compound  system  theory  ground-state QTAIM charge of C [e]  Bader charge of C with the core hole (hole charge included) [e]  Bader electrons gained by the adsorbate upon core-hole creation (overestimates the charge transfer)
α-cristobalite SiO2(101) with 4.9 single silanols per nm²  C atom (in a molecule with no bond to the surface; bonded to 2 H, O and C) of intact adsorbed EtOH, coverage 0.61 per nm²  r2SCAN on r2SCAN+rVV10 geometries  0.48  -0.59  0.07